First-principles data

* Li1 O4 Sb1 Zn1 (I-4, no. 82): SevenNet-l3i5+D3(BJ) (machine-learned potential) atomic volume 14.0 Å^3/atom
* ZnSiAsSb (Cc): DFT-HSE06 atomic volume 24.5 Å^3/atom
* Ag1 Al1 Ga1 K1 S4 (I-4, no. 82): SevenNet-0 (machine-learned potential) atomic volume 24.6 Å^3/atom
* Ag4 P2 Sr1 (R-3m, no. 166): DFT-HSE06 atomic volume 20.0 Å^3/atom
* ordered YTe0.5Se0.5 (R3m, no. 160), under uniaxial strain of +0.75% in the [11-20] direction: DFT-HSE06 atomic volume 26.3 Å^3/atom
* NaTaN2 (I-42d): DFT-r2SCAN atomic volume 15.6 Å^3/atom
* ordered Mg0.25Cd0.5Hg0.25Se (I-42m, no. 121), (001) biaxial strain, ε = +1.2%: DFT (LDA) atomic volume 27.4 Å^3/atom
* Pb3HgTe4 (P4/mmm): vdW-DF atomic volume 36.8 Å^3/atom
* ordered In0.5Al0.5P0.75As0.25 (Cmm2, no. 35): r²SCAN+SOC atomic volume 23.6 Å^3/atom
* Pt2CuGa (Pmmm): DFT-HSE06 atomic volume 14.0 Å^3/atom
* Au1 In4 Ni1 (P4/mmm, no. 123): DFT-r2SCAN atomic volume 21.5 Å^3/atom
* Ca1 Pd2 Sn1 (P4/mmm, no. 123): r²SCAN+SOC atomic volume 19.1 Å^3/atom
* Ge1 Mg1 N2 (P3m1, no. 156), under uniaxial strain of -3% in the [0001] direction: PET-MAD-S 1.6 (machine-learned potential) atomic volume 11.7 Å^3/atom
* Cl1 I1 Pb1 (P3m1, no. 156): rVV10 atomic volume 36.4 Å^3/atom
* Ag1 Au1 Ga2 Te4 (P1, no. 1): DFT-PBEsol atomic volume 27.8 Å^3/atom
* Au1 Co1 N1 Sr2 (P4/mmm, no. 123): DFT-HSE06 atomic volume 20.6 Å^3/atom